DFT results

At the r²SCAN level, SrCd3O4 [Cmmm] shows an average atomic basin volume of strontium from Bader analysis of 15.0 Å3, an average atomic basin volume of cadmium from Bader analysis of 14.7 Å3 and an average atomic basin volume of oxygen from Bader analysis of 13.1 Å3.